{"formula": "NaZrReH6", "sg": "R3m", "xc": "DFT (r2SCAN)", "theoretical density [g/cm³]": 6.20, "decomposition energy (negative if stable) [meV atom⁻¹]": 324, "crystal binding energy relative to isolated atoms [eV per atom]": 3.20}
{"formula": "CaAlSi", "sg": "Cmcm", "xc": "DFT (r2SCAN)", "calculated electronic band gap [eV]": 0.00, "measured": "CaAlSi (phase not stated): band gap = 0 eV (a metal, no gap)"}
{"formula": "RbKWO4", "sg": "C2/m", "xc": "r2SCAN+rVV10", "calculated electronic band gap [eV]": 5.23}
{"formula": "YMg3Pd2", "sg": "P6/mmm", "xc": "DFT-PBE", "ΔH_f [eV per atom]": -0.54}